First-principles data

Boltzmann transport with scattering in proportion to the density of states (r2SCAN's bands fitted to HSE06's, with spin-orbit coupling) gives Bi2 La1 Pd2 Sc1 [R3m] (temperature: 300, bands: hse06) a Seebeck coefficient without doping at 300 K, with scattering in proportion to the density of states of 296 μV/K. Boltzmann transport with scattering in proportion to the density of states (r2SCAN's bands fitted to HSE06's, with spin-orbit coupling) predicts that Al2Si5As2 [P3m1] has a Seebeck coefficient without doping at 300 K, with scattering in proportion to the density of states of -203 μV/K, a Seebeck coefficient with 10²⁰ electrons per cm³ at 300 K, with scattering in proportion to the density of states of -138 μV/K and a Seebeck coefficient with 10²⁰ holes per cm³ at 300 K, with scattering in proportion to the density of states of 74 μV/K. Boltzmann transport with scattering in proportion to the density of states (r2SCAN's bands fitted to HSE06's, with spin-orbit coupling) gives Ge1 Sn3 [I-42d] (temperature: 300, bands: hse06) a Seebeck coefficient without doping at 300 K, with scattering in proportion to the density of states of -104 μV/K. Boltzmann transport with scattering in proportion to the density of states (r2SCAN's bands fitted to HSE06's, with spin-orbit coupling) gives Hg2 S1 Se1 [I-42d] (temperature: 300, bands: hse06) a Seebeck coefficient without doping at 300 K, with scattering in proportion to the density of states of -51 μV/K. Boltzmann transport with scattering in proportion to the density of states (r2SCAN's bands fitted to HSE06's, with spin-orbit coupling) predicts that Bi2 O1 Sr3 [Cmcm] has a Seebeck coefficient without doping at 300 K, with scattering in proportion to the density of states of 12 μV/K, a Seebeck coefficient with 10²⁰ electrons per cm³ at 300 K, with scattering in proportion to the density of states of 15 μV/K and a Seebeck coefficient with 10²⁰ holes per cm³ at 300 K, with scattering in proportion to the density of states of 10 μV/K. Boltzmann transport with scattering in proportion to the density of states (r2SCAN's bands fitted to HSE06's, with spin-orbit coupling) predicts that Bi1 Ga1 Sn2 [I-42d] has a Seebeck coefficient without doping at 300 K, with scattering in proportion to the density of states of -19 μV/K, a Seebeck coefficient with 10²⁰ electrons per cm³ at 300 K, with scattering in proportion to the density of states of -18 μV/K and a Seebeck coefficient with 10²⁰ holes per cm³ at 300 K, with scattering in proportion to the density of states of -11 μV/K. Boltzmann transport with scattering in proportion to the density of states (r2SCAN's bands fitted to HSE06's, with spin-orbit coupling) predicts that SbS [P-3m1] has a Seebeck coefficient without doping at 300 K, with scattering in proportion to the density of states of -159 μV/K, a Seebeck coefficient with 10²⁰ electrons per cm³ at 300 K, with scattering in proportion to the density of states of -48 μV/K and a Seebeck coefficient with 10²⁰ holes per cm³ at 300 K, with scattering in proportion to the density of states of 27 μV/K.